Calculated properties

- hcp Co, ε_[0001] = +1%, uniaxial: DFT (PBEsol) average lateral strain -0.206 %
- hcp Al (P63/mmc), -0.5% biaxial strain in the (0001) plane: rVV10 softest optical mode frequency at q = 0 (negative if unstable) 136.9 cm⁻¹
- ReRu3 (P63/mmc), +0.75% biaxial strain in the (10-10) plane: PET-OMAD-S (machine-learned potential) total energy per atom referenced to zero strain 3.024 meV per atom, average in-plane stress (tensile positive) 4.643 GPa
- CoRh (R-3m): DFT (PBE) atomic volume 13 Å³ per atom